DFT results

The (001) surface plane of monoclinic Hf₂ZrO [Cc, monoclinic] was studied in RPBE, where its RPBE adsorption energy of O equals -3.22 eV.